Computed values

When Mg on Hf's site next to interstitial Cu in monoclinic HfO2 (P21/c) (charge 0, spin 1/2, about C1 symmetry, nucleus: O with 1 Cu at 1.95 Å and 3 Hf at 2.14 to 2.22 Å, 1.95 Å from the atom with the most spin) is calculated with PBEsol on HSE06 geometries, the a_iso(¹⁷O) is -36.2 MHz, the ¹⁷O anisotropic hfi parameter (A∥ − a)/2 is -17.4 MHz, the ¹⁷O quadrupolar coupling constant CQ is -3.42 MHz and the Voronoi spin population of the atom is 0.104 electrons.